Simulation summary

Compound	Symmetry	System	Functional	Remark	Result	experiment
ordered Mg₀.₄Cd₀.₆Se₀.₂Te₀.₈	R3m, No. 160	-	HSE06	-	a-axis length 4.554 Å; unit cell dimension c 55.56 Å; theoretical density 4.869 g cm⁻³; mean nearest-neighbour (NN) spacing 2.749 Å; min. internuclear distance 2.569 Å	-
Tl₂ReCl₆	Fm-3m, No. 225	Cl-site O (O_Cl), 1 in 24	r²SCAN	not the ground state	a-axis length 9.870 Å; average distance from the dopant atom to the nearest neighboring atom 1.668 Å; relative change in mean atomic volume -0.839 %	-
LaScNi₂Sn₂	P-3m1, No. 164	Sn-site As (As_Sn), 25% As	r²SCAN	-	a-axis length 4.367 Å; unit cell dimension c 7.328 Å; average nearest-neighbor distance at the 10-coordinate dopant site 2.854 Å; relative change in mean atomic volume -3.677 %	-
InAl3Sb4	Cm	-	GGA-PBEsol	-	a-axis length 7.621 Å; lattice parameter b 4.420 Å; unit cell dimension c 14.52 Å; theoretical density 4.634 g cm⁻³; mean nearest-neighbour (NN) spacing 2.690 Å; mean bond length at the In site for 4-fold coordination 2.776 Å	-
ordered LaP₀.₅As₀.₅	R-3m, No. 166	-	r²SCAN	-	a-axis length 4.335 Å; unit cell dimension c 21.25 Å; theoretical density 5.528 g cm⁻³; mean nearest-neighbour (NN) spacing 3.055 Å; min. internuclear distance 3.044 Å	-
Nb₁₄PtSn	Cmmm, No. 65	-	r²SCAN	-	a-axis length 6.863 Å; lattice parameter b 9.233 Å; unit cell dimension c 9.094 Å	-
cubic thallium manganese chloride	-	Mn-site In (In_Mn), 1 in 6	r²SCAN	-	a-axis length 5.062 Å; average nearest-neighbor distance at the 6-coordinate dopant site 2.662 Å; relative change in mean atomic volume 3.579 %	-
ordered TaWSe₃.₅Te₀.₅	Pm, No. 6	Ta-site Sc (Sc_Ta) (next to 5 Se and 1 Te), 1 in 4	r2SCAN+rVV10	-	a-axis length 5.970 Å; lattice parameter b 3.429 Å; unit cell dimension c 13.13 Å; average nearest-neighbor distance at the 6-coordinate dopant site 2.672 Å; relative change in mean atomic volume 1.469 %	-
KAgCO₃ (potassium silver carbonate)	Ibca, No. 73	O-site N (N_O) (4-fold site), 1 in 12	HSE06	-	a-axis length 5.955 Å; lattice parameter b 6.121 Å; unit cell dimension c 20.30 Å; average distance from the dopant atom to the nearest neighboring atom 1.330 Å; relative change in mean atomic volume 1.573 %	-
Cs₂FeF₆	P-3m1, No. 164	-	r²SCAN	-	a-axis length 6.131 Å; unit cell dimension c 5.002 Å; theoretical density 4.442 g cm⁻³; mean nearest-neighbour (NN) spacing 2.126 Å; min. internuclear distance 1.845 Å	-
SrCaMgPAs	Cmc2₁, No. 36	-	r²SCAN	-	a-axis length 4.313 Å; lattice parameter b 16.66 Å; unit cell dimension c 7.221 Å	-
CrGaSe₃	P2₁/m, No. 11	-	r2SCAN+rVV10	-	a-axis length 6.292 Å; lattice parameter b 3.727 Å; unit cell dimension c 10.09 Å; theoretical density 5.074 g cm⁻³; mean nearest-neighbour (NN) spacing 2.421 Å; conventional unit-cell parameter β 97.14 degrees	-
Ti₂Te₃	R-3, No. 148	-	r²SCAN	-	a-axis length 6.795 Å; unit cell dimension c 19.01 Å	-
Mo₂RuSe₄	P-1, No. 2	Mo-site W (W_Mo) (site 1 of 2), 1 in 8	r²SCAN	-	a-axis length 6.707 Å; lattice parameter b 6.705 Å; unit cell dimension c 6.818 Å; average nearest-neighbor distance at the 9-coordinate dopant site 2.616 Å; relative change in mean atomic volume -0.027 %	-
AlB₂ (aluminum diboride)	P6/mmm, No. 191	-	r²SCAN	-	a-axis length 2.993 Å; unit cell dimension c 3.268 Å	a = 3.005, c = 3.253 Å
Mn₂FeCo	Pmm2, No. 25	-	GGA-PBEsol	-	a-axis length 2.436 Å; lattice parameter b 3.877 Å; unit cell dimension c 4.249 Å	-
ordered Mg₀.₂Cd₀.₄Hg₀.₄S	Imm2, No. 44	-	r²SCAN	-	a-axis length 4.148 Å; lattice parameter b 4.149 Å; unit cell dimension c 29.13 Å	-
D022 niobium trialuminide	-	Nb-site Cd (Cd_Nb), 6.25% Cd	r²SCAN	-	a-axis length 3.855 Å; unit cell dimension c 8.548 Å; average nearest-neighbor distance at the 12-coordinate dopant site 2.885 Å; relative change in mean atomic volume 0.762 %	-
CaCo₂B₂N	I4/mmm, No. 139	N-site Se (Se_N), 1 in 5	r²SCAN	doubtful: the run may have ended in a false, metastable or unconverged electronic or spin state	a-axis length 3.555 Å; unit cell dimension c 10.38 Å; average nearest-neighbor distance at the 2-coordinate dopant site 2.250 Å; relative change in mean atomic volume 6.158 %	-
MgZn₅S₃Se₃	Cm, No. 8	S-site P (P_S) (next to 2 Mg and 2 Zn), 11.1% P	r²SCAN	-	a-axis length 14.67 Å; lattice parameter b 3.954 Å; unit cell dimension c 9.336 Å; average nearest-neighbor distance at the 4-coordinate dopant site 2.409 Å; relative change in mean atomic volume 0.350 %	-
PtNi₂Cu₄	R3m, No. 160	Ni-site Fe (Fe_Ni) (site 1 of 2), 25% Fe	GGA-PBEsol	-	a-axis length 2.581 Å; unit cell dimension c 43.16 Å; average nearest-neighbor distance at the 12-coordinate dopant site 2.555 Å; relative change in mean atomic volume 0.678 %	-
Mg₃La₄Y	P4/mmm, No. 123	Y-site Sr (Sr_Y), 1 in 4	r²SCAN	-	a-axis length 3.986 Å; unit cell dimension c 16.68 Å; average nearest-neighbor distance at the 14-coordinate dopant site 3.930 Å; relative change in mean atomic volume 1.516 %	-
ordered ScSe₀.₂S₀.₈	R-3m, No. 166	Se-site Br (Br_Se), 1 in 4	r²SCAN	-	a-axis length 3.716 Å; unit cell dimension c 45.96 Å; average nearest-neighbor distance at the 6-coordinate dopant site 2.947 Å; relative change in mean atomic volume 0.704 %	-
YZrAs	I4/mmm, No. 139	-	r²SCAN	-	a-axis length 4.079 Å; unit cell dimension c 15.96 Å	-
HgTeO3	P-1	Ga substituting for Hg (5-fold site), 1 in 8	HSE06	-	a-axis length 6.126 Å; lattice parameter b 7.715 Å; unit cell dimension c 7.677 Å; average nearest-neighbor distance at the 5-coordinate dopant site 1.951 Å; relative change in mean atomic volume -0.484 %	-
Zn₆S₂Se₃Te	Cm, No. 8	Se-site Br (Br_Se) (site 2 of 3), 1 in 9	r²SCAN	-	a-axis length 13.28 Å; lattice parameter b 4.046 Å; unit cell dimension c 11.33 Å; average nearest-neighbor distance at the 4-coordinate dopant site 2.691 Å; relative change in mean atomic volume 2.124 %	-
Ga₁₄CuTe₁₉	R3, No. 146	-	GGA-PBEsol	-	a-axis length 13.96 Å; unit cell dimension c 17.42 Å	-
NiCu₈Al₃	C2, No. 5	Cu-site Au (Au_Cu) (site 5 of 5), 1 in 32	r²SCAN	-	a-axis length 5.181 Å; lattice parameter b 5.176 Å; unit cell dimension c 11.10 Å; average nearest-neighbor distance at the 12-coordinate dopant site 2.648 Å; relative change in mean atomic volume 1.173 %	-
AmAs	Fm-3m	-	GGA-PBEsol	-	a-axis length 5.812 Å; theoretical density 10.76 g cm⁻³; mean nearest-neighbour (NN) spacing 2.906 Å; mean bond length at the As site for 6-fold coordination 2.906 Å	a = 5.874 Å (NaCl type)
Ba₄Pd₃	I-43d, No. 220	Pd-site Li (Li_Pd), 1 in 12	r²SCAN	-	a-axis length 9.882 Å; average nearest-neighbor distance at the 4-coordinate dopant site 3.412 Å; relative change in mean atomic volume 2.315 %	-
Ti2Nb2CN3	C2/m	-	r²SCAN	-	a-axis length 10.18 Å; lattice parameter b 3.070 Å; unit cell dimension c 5.367 Å; theoretical density 6.746 g cm⁻³; mean nearest-neighbour (NN) spacing 2.126 Å; conventional unit-cell parameter β 99.91 degrees	-
PdNi₄AlP	P4/mmm, No. 123	Al-site Ga (Ga_Al), 1 in 4	r²SCAN	-	a-axis length 3.621 Å; unit cell dimension c 6.357 Å; average nearest-neighbor distance at the 12-coordinate dopant site 2.607 Å; relative change in mean atomic volume 0.168 %	-